formula, symmetry, method, result
Ag3ClI2, Imm2, DFT (PBEsol), electron effective mass 0.18 mₑ
Pb2SnZnS4, Pm, MS0, electron effective mass 0.55 mₑ
Os4FeGa5, P4/mmm, PET-OMat-S (machine-learned potential), elastic tensor component C44 83.49 GPa; Poisson's ratio (Voigt–Reuss–Hill average) 0.331; aggregate compressional wave velocity VP 4.515 km s⁻¹; transverse acoustic velocity vT in polycrystalline form 2.269 km s⁻¹; Debye temperature ΘD from the average sound velocity 314.9 K
LaMn2In2B, P4/mmm, DFT (PBEsol), heat of formation -0.2 eV atom⁻¹